Simulation summary

Al(CH3)F2 adsorbed on Pt(111)
functional: RPBE//rev-vdW-DF2
remark: the same calculation in rev-vdW-DF2 missed its lab check; a bond is so stretched that an adsorbate may be little more than its pieces
adsorption energy E_ads (negative = bound): -0.85 eV
formation energy ΔEf with respect to solid aluminum and gaseous CH4, HF and H2: -2.73 eV

otherwise H-covered Ge(001)-2×1, reaction PH2* + H* → PH* + H2(g) (elimination from an adsorbed fragment; the group's H leaves with the other site's H) at the two atoms of one dimer (Ge-PH2 and Ge-H), 2.56 nm² cell
functional: transition-state theory on rev-vdW-DF2//r²SCAN+rVV10
remark: not checked against measurements; its electronic state is in doubt
base-10 logarithm of the barrier-crossing rate constant in s⁻¹ at 300 °C: -1.1
base-10 logarithm of the barrier-crossing rate constant in s⁻¹ at 400 °C: 1.2
base-10 logarithm of the barrier-crossing rate constant in s⁻¹ at 500 °C: 2.9

hydroxylated α-Al2O3(0001) surface with 15.3 bridging OH groups per nm², C atom (in a molecule with no bond to the surface; bonded to 3 H and Si; one of 6 alike) of intact adsorbed SiMe3(NHSiMe3), θ = 0.73 nm⁻²
functional: HSE06 ΔSCF on r²SCAN+rVV10 geometries
remark: its lab check passed, but had no case like this
BE(C 1s) relative to E_vac of the surface prior to adsorption (single-line experimental calibration): 288.48 eV

a single W adatom on Ag(100)
functional: transition-state theory on RPBE with r²SCAN+rVV10's prefactor
remark: the same calculation in r2SCAN+rVV10 missed its lab check on barriers; the prefactor is assumed, and may be tenfold off
single-path rate of place exchange between adatom and surface atom at 25 °C: 2.8e+07 s⁻¹
single-path rate of place exchange between adatom and surface atom at 100 °C: 2.7e+08 s⁻¹
single-path rate of place exchange between adatom and surface atom at 250 °C: 3.6e+09 s⁻¹
single-path rate of place exchange between adatom and surface atom at 400 °C: 1.5e+10 s⁻¹

4H-SiC, nitrogen interstitial adjacent to a sulfur-for-carbon substitution, 4H polytype, charge 0, spin 1/2, on the hexagonal site of C, about C1 symmetry, nucleus: C with 4 Si at 1.84 to 1.90 Å, 1.88 Å from the atom with the most spin
functional: PBEsol on HSE06 geometries
remark: this charge is never the stable one
¹³C Fermi contact term a: 53.6 MHz
¹³C anisotropic hyperfine parameter b (A∥ = a + 2b): 2.50 MHz
integrated spin magnetization in the atom's Voronoi volume: 0.037 electrons

Ru(0001), with a full layer of H in fcc hollows, C atom (in C8H22N2Si; bonded to 3 C and N; C-C 1.52 to 1.53 Å, C-N 1.54 Å) of reacted SiH2(NHtBu)2 (turned into C8H23N2Si (with H from the slab, on Ru)), coverage 0.63 per nm²
functional: r²SCAN ΔSCF on r²SCAN+rVV10 geometries
remark: not checked against measurements; other products may be lower; the hole is probably overscreened in this small cell; a charge-transfer final state, so the main line may lie higher
core-level C 1s binding-energy shift (relative to C bonded to N and 3 C in gaseous SiH2(NHtBu)2, after adding the adsorbate-free surface's work function): 0.88 eV
final-state (screening) part of the C 1s shift (relative to C bonded to N and 3 C in gaseous SiH2(NHtBu)2, after adding the adsorbate-free surface's work function): -1.55 eV

Pt/Cu(110) (single adatom, 3% biaxial compression)
functional: RPBE
remark: the same calculation in r2SCAN+rVV10 missed its lab check on metal adatoms; the adatom is metastable, as it's lower once it enters or rearranges the surface
Eb of the adatom relative to the free atom (negative = bound): -4.763 eV

hydroxylated anatase TiO2(001) surface (4.7 terminal OH/nm²), O atom (bonded to C and Hf) of intact adsorbed Hf(OMe)4, θ = 0.78 nm⁻²
functional: r²SCAN ΔSCF on r²SCAN+rVV10 geometries
remark: not checked against measurements; the real surface's full reconstruction is left out
binding-energy shift ΔEb of the O 1s photoemission peak, with O attached to C and Hf in gaseous hafnium(IV) methoxide as the reference: 0.07 eV
initial-state part of the O 1s shift (relative to O bonded to C and Hf in gaseous Hf(OMe)4): 1.30 eV
final-state (screening) part of the O 1s shift (relative to O bonded to C and Hf in gaseous Hf(OMe)4): -1.23 eV

2H-AlN, zinc-for-aluminum substitution adjacent to a sulfur-for-nitrogen substitution, charge +1, spin 1/2, about Cs symmetry, nucleus: N with 3 Al at 1.85 to 1.89 Å and 1 Zn at 1.91 Å, 3.36 Å from the atom with the most spin, mean of 2 alike
functional: HSE
local p-channel spin population (PAW-sphere projection): 0.037 electrons

wet-etch cleavage of the Si-C bond of SiF3-CH2F by OH⁻ in water (cluster stand-in for an as-deposited or plasma-exposed low-k film), 3 additional explicit water molecules, 1 M etchant, associative mechanism
functional: LC-ωPBE-D3(BJ)/SMD//B3LYP-D4
remark: this method missed its lab check
Δ‡G at 25 °C (greatest increase from the reactants or any preceding local minimum): 137.3 kJ/mol
log10 of the reaction rate per bond in 1/s from the Eyring equation at 25 °C with 1 M etchant: -11.3

amorphous carbon hydrogenated to 36 at.% H (model composition C96H54), reaction C=C + HBr → C(Br)-CH of one molecule with one C=C bond, at one 1.35 Å bond picked for a low transition state, with the attacked C bonded to 1 H and 2 C, and the double bond's other C to 1 H and 2 C at angles of 118° and 125° to the bond
functional: r²SCAN+rVV10
remark: this method missed its lab check on reaction energies; the glass is a bond-switching model
energy of reaction from the separated gas molecule and glass, negative when energetically favored: -0.24 eV

wurtzite GaN [P63mc, #186], scandium-for-gallium substitution adjacent to an indium-for-gallium substitution, charge 0, atom: In with 4 N at 2.10 to 2.11 Å, part of the defect
functional: HSE06 ΔSCF on r²SCAN geometries
remark: such values missed their lab check, which had only other elements
ΔEB(In 3d) relative to In_Ga (q = 0): 0.01 eV

transition state of the gas-phase protolysis Ru(Me-amd)2(CO)2 + CH3CH(CH3)OH → Ru(CH3CH(CH3)O)(Me-amd)(CO)2 + HMe-amd, singlet path; HMe-amd: N,N'-dimethylacetamidine, Me-amd: N,N'-dimethylacetamidinate
functional: ωB97X-D3(BJ)
imaginary frequency magnitude: 109 1/cm
Hirshfeld charge of the first reactant fragment: 0.06 e

baddeleyite (ZrO2), tantalum-for-zirconium substitution adjacent to a strontium-for-zirconium substitution, charge -2, spin 1/2, about C1 symmetry, nucleus: Sr with 7 O at 2.29 to 2.48 Å, part of the defect, 3.36 Å from the atom with the most spin
functional: DD-PBE0 on HSE06 geometries
remark: the isotropic part lacks core polarization
isotropic ⁸⁷Sr hyperfine coupling constant: -0.04 MHz
axial part (A∥ − A_iso)/2 of the ⁸⁷Sr hyperfine interaction: -0.12 MHz

reaction Rh(hfac)(CO)2* → Rh(CF3C(O)CC(CF3)O)(CO)2* + H* on Rh(111) precovered with 7.6 H per nm², 1.57 nm² cell, hfac: hexafluoroacetylacetonate
functional: harmonic transition-state theory on optB88-vdW//rev-vdW-DF2
remark: the same calculation in rev-vdW-DF2 missed its lab check on clean surfaces' barriers; may be too fast, as any rise to the separated fragments isn't counted
log10(kf/s⁻¹) at 200 °C: -0.8
log10(kf/s⁻¹) at 300 °C: 1.7
log10(kf/s⁻¹) at 400 °C: 3.5
log10 of the reactive sticking coefficient at 300 °C, neglecting site blocking by the layer: 0.0

diamond cubic Si, manganese interstitial adjacent to gold at a substitutional site, charge +1, spin 3/2, about C3v symmetry, nucleus: Si with 4 Si at 2.33 to 2.36 Å, 6.01 Å from the atom with the most spin, mean of 3 alike
functional: r²SCAN on HSE06 geometries
remark: may be spin-contaminated; sensitive to the k-mesh; the isotropic part lacks core polarization
isotropic part of the ²⁹Si hyperfine tensor: 3.95 MHz
²⁹Si anisotropic hyperfine parameter b (with A∥ = a + 2b): 1.06 MHz

Sn–O bond cleavage in Sn(OH)-OSnOH (a cluster model of SnO) by OH⁻ in aqueous solution, microsolvated by 3 additional H2O, c(etchant) = 1 mol/L, bond hydrolysis
functional: ωB97M-V/C-PCM//B3LYP-D4
remark: this method missed its lab check; the change with temperature is unreliable; rough, as its top isn't a saddle; the metal has fewer neighbors than in many solids, so may react far more easily than its film; the metal may hold too few waters; ωB97M-V's barriers on metals are below measured ones; forms with a further bridge, which can be much lower, were left out
log10 of the reaction rate per bond in 1/s from the Eyring equation at 80 °C with 1 M etchant: 7.3

alpha-quartz SiO2 [P3221, #154], sulfur-for-oxygen substitution adjacent to a hafnium-for-silicon substitution, charge +3, spin 1/2, about C1 symmetry, nucleus: O with 2 Si at 1.62 to 1.63 Å, 2.78 Å from the atom with the most spin
functional: HSE
local p-channel spin population (PAW-sphere projection): 0.027 electrons

regular Si-Si bond near the SiO2/Si0.75Ge0.25(001) interface with Si0.75Ge0.25 strained to Si, d_int = 1.5 Å in Si0.75Ge0.25 (interface #1), 1NN shell: 1 O, 3 Si
functional: HSE
remark: one site in one model; one charge is only metastable; this method missed its lab check; includes rebonding
configuration coordinate displacement ΔQ for the +2/0 transition: 9.0 amu^½ Å

gas-phase oxygen transfer Ir(Me-amd)(CO)2 + N2O → IrO(Me-amd)(CO)2 + N2, Me-amd: N,N'-dimethylacetamidinate
functional: transition-state theory with Eckart tunneling on ωB97M-V//ωB97X-D3(BJ)
remark: this method missed its lab check on rates; spin-contaminated; a far lower saddle may exist
common logarithm of the limiting high-pressure reaction probability per collision at 100 °C: -26.8
common logarithm of the limiting high-pressure reaction probability per collision at 200 °C: -22.1
common logarithm of the limiting high-pressure reaction probability per collision at 300 °C: -18.9
common logarithm of the limiting high-pressure reaction probability per collision at 400 °C: -16.7

amorphous In-Zn oxide (In:Zn = 2:1), In atom (bonded to 5 O; 3.48 Å from the defect) at an O vacancy holding one H (charge -1; as H on metal; the missing O was bonded to 3 In; nearest metals In at 1.8 Å, In at 2.1 Å, In at 2.7 Å, In at 3.5 Å and In at 3.6 Å)
functional: HSE06 on r²SCAN geometries
remark: such values missed their lab check, which had only other elements; a learned potential made the glass; it may ionize in a larger cell; metals trap two of the electrons, and in HSE06 such forms are almost never as stable as charge +1
C_Q(¹¹⁵In): 93 MHz

bare cubic TaN(100), distorted, C atom (bonded to 3 H and N; one of 6 alike) of intact adsorbed ZrCp(NMe2)3, coverage 0.65 per nm²
functional: RPBE ΔSCF on r²SCAN+rVV10 geometries
remark: not checked against measurements; the thin slab distorts; the surface is metastable, as it has a lower form; the slab is probably too thin, so it may be 0.4 eV off
C 1s XPS chemical shift vs. C bonded to 3 H and N in gas-phase CpZr[N(CH3)2]3 (adsorbate-free surface work function added): -1.53 eV

Ga-Zn-O in the amorphous phase (Ga:Zn at. ratio 5:1), Ga atom (neighbours O at 1.84, 1.84 and 1.87 Å; H at 1.60 Å; nearest metal Zn at 2.97 Å; 1.6 Å from the defect) at an O vacancy holding one H (charge +1; as H on metal; the missing O was bonded to 3 Ga; nearest metals Ga at 1.9 Å, Ga at 2.0 Å, Ga at 2.3 Å, Ga at 3.4 Å and Ga at 3.4 Å)
functional: LAK ΔSCF on r²SCAN geometries
remark: not checked against measurements; a learned potential made the glass; without the cell's charged background, about 0.2 eV higher per unit of positive charge
Ga 2p BE shift vs. mean Ga BE of the defect-free film: 0.25 eV

tetragonal IrO2 [P42/mnm, #136], nitrogen trapped by the oxygen vacancy, N adjacent to 3 Ir and 1 O
functional: r²SCAN
remark: not checked against measurements
binding energy Eb between the vacancy and the N interstitial (zero-point vibrations omitted, positive if binding is favourable): 5.71 eV
Eb of interstitial N to the vacancy (with ZPE, Eb > 0 for attraction): 5.72 eV